According to rev-vdW-DF2, FeNbGe2 in Pmmn (parallel (FM) spin order) has a calculated energy gap of 0.00 eV.
According to hybrid DFT (HSE06), HgGa4As4S in R3m (biaxially strained by -1.2% in the (10-10) plane) has a calculated energy gap of 1.23 eV.
At the DFT-PBEsol level, Mg2Mo4NiRh5 in I4/mmm (biaxially strained by +1% in the (001) plane) shows a calculated energy gap of 0.00 eV.
At the HSEsol level, Hg3Sn3S2Te4 in P4mm shows a calculated energy gap of 0.00 eV.
According to hybrid DFT (HSE06), Ti2Si2MoC5 in P3m1 (P3m1-type order, 0% pairs of dissimilar atoms) has a calculated energy gap of 0.00 eV.
According to DD-r2SCANH, C3ClN in P2_1/m (under an applied pressure of 3 GPa) has a calculated energy gap of 5.66 eV.
At the r2SCAN+D3(BJ)-ATM level, C18H12N4 in P-1 (under an applied pressure of 2 GPa) shows a calculated energy gap of 1.45 eV.
At the DFT (r2SCAN) level, Tl3AlSn4 in Cmmm shows a calculated energy gap of 0.00 eV.
According to DFT (r2SCAN), Hf4TaN4 in I4/m has a calculated energy gap of 0.00 eV.
According to WC, Ag2MgCl2Br2 in Cmmm has a calculated energy gap of 0.95 eV.
According to GW (G0W0@PBEsol), AsCl3 in R-3 has a calculated energy gap of 6.38 eV.
According to DFT (LDA), Y3Sc3C2 in C2/m (C2/m-type order, 61% pairs of dissimilar atoms) has a calculated energy gap of 0.00 eV.
At the vdW-DF2 level, CdGeZn2O4 in P2/m shows a calculated energy gap of 0.73 eV.
According to DFT-PBEsol, Ba4NiAgO8 in Cmmm (uniaxial strain ε = -2% along [100]) has a calculated energy gap of 0.00 eV.
At the hybrid DFT (HSE06) level, TaTi3Si4C8 in R3m (under an applied pressure of 2 GPa) shows a calculated energy gap of 0.00 eV.
According to TASK, V3CuN in Pm-3m (on the lattice of Co3CuN) has a calculated energy gap of 0.00 eV.